Computed values

1. AgIn4AlTe8 (P-42m): r2SCAN+rVV10 square root of the c-axis mean-square displacement (MSD) of Ag at 298 K 0.181 Å, rms displacement of Ag perpendicular to c at 298 K 0.182 Å, square root of the c-axis mean-square displacement (MSD) of In at 298 K 0.136 Å, rms displacement of In perpendicular to c at 298 K 0.128 Å, square root of the c-axis mean-square displacement (MSD) of Al at 298 K 0.119 Å, rms displacement of Al perpendicular to c at 298 K 0.131 Å
2. monoclinic Ba6PdS5 (No. 12): r2SCAN+rVV10 u_rms(Ba) along a at 298 K 0.104 Å, root-mean-square displacement of barium atoms along b at 298 K 0.104 Å, square root of the c-axis mean-square displacement (MSD) of Ba at 298 K 0.104 Å, u_rms(Pd) along a at 298 K 0.134 Å, root-mean-square displacement of palladium atoms along b at 298 K 0.133 Å, square root of the c-axis mean-square displacement (MSD) of Pd at 298 K 0.134 Å
3. wollastonite-type CaGeO3: DFT-r2SCAN u_rms(Ca) along a at 298 K 0.084 Å, root-mean-square displacement of calcium atoms along b at 298 K 0.084 Å, square root of the c-axis mean-square displacement (MSD) of Ca at 298 K 0.087 Å, u_rms(Ge) along a at 298 K 0.075 Å, root-mean-square displacement of germanium atoms along b at 298 K 0.072 Å, square root of the c-axis mean-square displacement (MSD) of Ge at 298 K 0.075 Å
4. tetragonal BeSe (No. 136): DFT-r2SCAN square root of the c-axis mean-square displacement (MSD) of Be at 298 K 0.091 Å, rms displacement of Be perpendicular to c at 298 K 0.099 Å, square root of the c-axis mean-square displacement (MSD) of Se at 298 K 0.077 Å, rms displacement of Se perpendicular to c at 298 K 0.084 Å